polar orthorhombic (Pca21) Hf0.5Zr0.5O2 with Gd on 6.25% of the cation sites and compensating vacancies on 1.56% of the O sites, epitaxially strained to the (001) plane of the polar phase at +1% biaxial strain, in its own lowest-energy orientation, single Hf15Zr15Gd2O63 SQS by r2SCAN+rVV10 → mean Bader charge of Gd 2.20 e, mean Bader charge of Hf 2.73 e, mean Bader charge of Zr 2.69 e, mean Bader charge of O -1.36 e
antipolar orthorhombic (Pbca) ZrO2 doped with 6.25 cat.% Gd, charge-compensated by oxygen vacancies on 1.56% of the O sites, epitaxially strained to the (001) plane of the polar phase at -1% biaxial strain, in its own lowest-energy orientation, single Zr30Gd2O63 SQS by r2SCAN+rVV10 → mean Bader charge of Gd 2.19 e, mean Bader charge of Zr 2.69 e, mean Bader charge of O -1.35 e